{"formula": "Ca16HfGe15O48(112) slab", "sg": "P-1", "xc": "r2SCAN", "surface energy [J/m2]": 1.3}
{"formula": "M-YTaO4", "xc": "r2SCAN", "degree of elongation of the equilibrium particle shape": 1.161, "equilibrium morphology flatness": 1.39, "Wulff area ratio A_{hkl}/A_total for the dominant form [%]": 32, "average surface energy γ_avg of the Wulff particle [J/m2]": 1.11, "ΔEf (5 nm particle) [eV atom⁻¹]": -3.447, "equilibrium morphology sphericity": 0.90}
{"formula": "Sr3Al2As4", "sg": "C2/c", "xc": "r2SCAN+rVV10", "shear modulus μ [GPa]": 31, "Young's modulus [GPa]": 77}
{"formula": "SrGa2Te4", "sg": "Cccm", "xc": "DD-r2SCANH with spin-orbit coupling", "difference between the lowest direct and fundamental band gaps (E_dir − Eg) in DD-r2SCANH [eV]": 0.29}
{"formula": "NaGaTe2", "sg": "I4/mcm", "case": "temperature: 300", "xc": "Boltzmann equation in PET-MAD, on a structure that the potential relaxed and DFT didn't", "average phonon thermal conductivity at 300 K from Boltzmann transport with an ML potential [W m⁻¹ K⁻¹]": 0.93, "κL along the highest-κL direction (BTE, MLIP, 300 K) [W m⁻¹ K⁻¹]": 1.81, "MLIP-BTE phonon thermal conductivity at 300 K, minimised over all directions [W m⁻¹ K⁻¹]": 0.50, "κph anisotropy ratio (max/min, 300 K, MLFF + BTE)": 3.64, "isotropic average of κl at 300 K in the absence of isotopic disorder (MLFF-based Boltzmann transport calculation) [W m⁻¹ K⁻¹]": 0.96, "average fractional linewidth Γ/ω at T = 300 K from the phonon BTE with an ML potential [%]": 5.50}
{"formula": "LaTi2Rh2", "sg": "I4/mmm", "xc": "r2SCAN", "net magnetic moment μ [μB/atom]": 0.0}
{"formula": "RbInTe", "sg": "Cmcm", "xc": "HSE06+D3", "E_f [eV atom⁻¹]": -0.8}
{"formula": "Ba8As5Cl(110) slab", "sg": "I-4", "xc": "r2SCAN+rVV10", "surface energy [J/m2]": 0.6}
{"formula": "Mg3ZrCd4", "sg": "P4/mmm", "xc": "r2SCAN+rVV10", "ρ_calc [g/cm3]": 6.20, "energy above the convex hull of competing phases [meV per atom]": 4, "cohesive energy (E_coh) [eV atom⁻¹]": 2.22, "density of states at the Fermi level [per eV per atom]": 0.33}
{"formula": "ZnMnTi2O6", "sg": "R3", "xc": "HSE06", "E_f [eV atom⁻¹]": -2.6}
{"formula": "Y3GaS6", "sg": "Cmc21", "xc": "r2SCAN", "ρ_calc [g/cm3]": 3.83, "energy above the convex hull of competing phases [meV per atom]": -7, "cohesive energy (E_coh) [eV atom⁻¹]": 5.30}
{"formula": "Cu2HgSiSe3S", "sg": "Cm", "xc": "r2SCAN", "ρ_calc [g/cm3]": 6.00, "energy above the convex hull of competing phases [meV per atom]": 11, "cohesive energy (E_coh) [eV atom⁻¹]": 3.32}
{"formula": "AgCuCdSiSe4", "sg": "I-4", "xc": "HSE06", "theoretical band gap Eg [eV]": 1.4}
{"formula": "Ni7Cu3", "sg": "C2/m", "xc": "r2SCAN", "degree of elongation of the equilibrium particle shape": 1, "equilibrium morphology flatness": 1, "average surface energy γ_avg of the Wulff particle [J/m2]": 2.049, "ΔEf (5 nm particle) [eV atom⁻¹]": 0.234, "equilibrium morphology sphericity": 0.92}
{"formula": "Sc3PdAl3Si2", "sg": "P-62m", "xc": "r2SCAN+rVV10", "net magnetic moment μ [μB/atom]": 0.0}
{"formula": "HoFe3(BO3)4", "sg": "R32", "xc": "r2SCAN+U", "remark": "4f moments left out", "maximum local magnetic moment [μ_B]": 4.04, "magnetization [T]": 0.00, "ferromagnetic stabilization energy relative to the lowest competing magnetic order [meV per magnetic atom]": -25}